DFT-PBEsol predicts that Pt-site Ni (NiPt) in cubic CoPt3 [Pm-3m] (1 out of 24) has a substitution energy E_sub of 0.0 eV.